First-principles data

Ni2Pd8Ga [C2/m], spins antiparallel between neighbouring (110) planes / DFT-r2SCAN / density of states within about 0.4 eV of the Fermi energy: 0.879 states/eV per atom / maximum local spin moment: 1.091 μB